Crystal & Space group & System & Functional & Remark & Result \\
\hline
In3PAsSb & Imm2 & (100) surface, 4.4 Å film & revPBE+D3(BJ) & doubtful: it includes the strain energy of another functional's geometry & surface energy 0.66 J/m² \\
ordered AlP0.5Sb0.5 (010) & Cm, monoclinic & 8.3 Å thin film & DFT (PBE) & - & computed smallest direct gap 1.217 eV \\
TiSnTaS6 & R3, rhombohedral & two-dimensional (2D) nanosheet, number of layers: 1 & DFT-LDA & - & density of states within about 0.2 eV of the Fermi level 0.203 states/eV per atom \\
MnBiSbTe4 & R3m & sheet, 1 layer & DFT-LDA & doubtful & ionization potential 4.67 eV \\
TiW & Cmmm & - & DFT (PBE) & - & density of states within about 0.2 eV of the Fermi level 1.337 states/eV per atom; mean Fermi velocity 4.173 10⁵ m/s \\
PbSiGe2 (11-20) & P3m1, trigonal & 8.3 Å thin film & DFT (PBEsol) & - & electron affinity 4.43 eV \\
B2 TaMo & - & - & DFT (PBEsol) & - & lattice constant a 3.197 Å; density 14.07 g/cm³; mean distance to the nearest neighbour 2.769 Å; shortest distance between two atoms 2.769 Å \\
HfZr4C2N3 & Cm & neutral Zr interstitial, 30-atom cell & DFT (PBE) & - & largest shift of a host atom 1.268 Å \\